Simulation summary

Q: What does PBEsol on HSE06 geometries give for the H(i)-Li(Ga) complex in GaN (charge 0, spin 1/2, about Cs symmetry, nucleus: Ga with 4 N at 1.94 to 1.95 Å, 4.76 Å from the atom with the most spin, mean of 2 alike) (remark: the isotropic part lacks core polarization)?
A: The isotropic ⁶⁹Ga hyperfine coupling a is -7.90 MHz and the axial ⁶⁹Ga hyperfine coupling b (A∥ = a + 2b) is 1.89 MHz.